Calculated properties

a mean-field microkinetic model on rev-vdW-DF2 (worse than guessing on published processes) run on thermal AB-cycle ALD of Ti5Si3 (A = TiF4, B = SiH2I2) on Si/Ti-terminated Ti5Si3(0001), doses: 10 Pa for 2 s then 100 Pa for 10 s, with 5 s purges (remark: this model missed its lab check; some by-products' volatility is assumed; by-products leave only because the model's crowding weakens their binding; self-limited growth, off the film's composition) finished: net GPC (Si, 300 °C) = 1.7 atoms/nm², net GPC (Ti, 300 °C) = 1.3 atoms/nm²